Simulation summary

We ran optB88-vdW//rev-vdW-DF2 on the dissociation of adsorbed SiF2 into adsorbed SiF and F on Ir(100) (remark: the same calculation in rev-vdW-DF2 missed its lab check) and found that its activation energy (E_a) relative to the adsorbed reactant state is 1.00 eV and its E_TS − E(gas-phase reactant) is -2.34 eV.
We ran RPBE//rev-vdW-DF2 on the reaction Al(iPr-amd)(CH3)* → Al(CH3)* + iPr-amd* on Al/Cu-terminated θ-CuAl2(101) (iPr-amd: N,N'-diisopropylacetamidinate) (remark: the surface itself rearranges) and found that its activation energy (E_a) relative to the adsorbed reactant state is 1.46 eV.